Computed values

crystal	space group	functional	interband ε2 (0.5 eV)	interband ε2 (0.75 eV)	interband ε2 (1 eV)	interband ε2 (1.25 eV)	interband ε2 (1.5 eV)	interband ε2 (2 eV)
Ga5InZn	P4/mmm	r²SCAN	76	97	106	71	53	23